DFT results

tetragonal VAuAl (space group P4/nmm, No. 129), (100) surface plane, outermost layer VAuAl, subsurface VAuAl; r2SCAN meta-GGA; work function 3.92 eV
hexagonal YGa₂ (space group P6/mmm, No. 191), (101̄0) surface plane, outermost layer a half layer of Y, subsurface Ga; r2SCAN meta-GGA; work function 3.08 eV
monoclinic Sr₃CaIr₂O₉ (space group P2₁/c, No. 14), (101) surface plane, outermost layer a half layer of O, subsurface Sr₂O₀.₅ (out of Sr₃O) and O; r2SCAN meta-GGA; work function 3.02 eV
monoclinic Zr₅NbC₅ (space group C2/m, No. 12), (001) surface plane, outermost layer ZrC, subsurface ZrC and NbC; r2SCAN meta-GGA; work function 3.00 eV
trigonal SrRhTeO₆ (space group P3̄1c, No. 163), (101̄0) surface plane, outermost layer Te (out of RhTe), subsurface a half layer of O, a half layer of O, Rh (out of RhTe) and Sr₂O₄; r2SCAN meta-GGA; work function 5.34 eV
orthorhombic Y₄Ni₃Cu (space group Pmm2, No. 25), (001) surface plane, outermost layer Y, subsurface Cu; r2SCAN meta-GGA; work function 2.81 eV
tetragonal Mg₂B₂₅ (space group P4̄n2, No. 118), (100) surface plane, outermost layer a half layer of B, subsurface 2 B and B; r2SCAN meta-GGA; work function 5.06 eV
L12 Fe₃Pt, (110) surface plane, outermost layer a half layer of Fe, subsurface FePt; r2SCAN meta-GGA; work function 4.28 eV
D022 NbNi₃, (101) surface plane, outermost layer a half layer of Ni, subsurface Ni and Nb; r2SCAN meta-GGA; work function 4.63 eV
monoclinic ordered Ba₀.₅Ca₀.₅Sb₂ (space group Pm, No. 6), (102̄) surface plane, outermost layer a half layer of Sb, subsurface Sb and Ba; r²SCAN+rVV10; work function 3.58 eV
monoclinic Ge₅Te₆ (space group C2/m, No. 12), (010) surface plane, outermost layer a half layer of GeTe₂, subsurface Ge; r²SCAN+rVV10; work function 4.90 eV
monoclinic Zr₂Ti₂N₃ (space group C2/m, No. 12), (311̄) surface plane, outermost layer Ti, subsurface Zr₂N₃; r2SCAN meta-GGA; work function 2.97 eV